Computed values

r2SCAN+rVV10 run on low-cristobalite SiO2(101) carrying 4.9 single silanol (≡Si–OH) sites per nm², etch step (*NH)(*O)2SiF + HF(g) → (*NH)(*O)SiF2 + *OH (HF breaking the Si-O back bond; NH in place of one of the site's O neighbours), 1.63 nm² cell (remark: this method missed its lab check on barriers) finished: E(TS) − E(adsorbed reactants) = 1.50 eV, transition-state energy relative to the separated reactants = 0.80 eV, reverse activation energy = 0.48 eV
optB88-vdW//r2SCAN+rVV10 run on Cl-terminated Si(100)-(2×1), one Cl per surface dimer atom, reaction SnCl4 → SnCl3* + Cl* (opening one of the surface's Si-Si bonds), 1.18 nm² cell (remark: r2SCAN+rVV10 missed its lab check on barriers; a lower path may exist; its electronic state is in doubt) finished: ETS − EIS, with the adsorbed state as initial state (IS) = 2.02 eV, transition-state energy relative to the separated reactants = 1.58 eV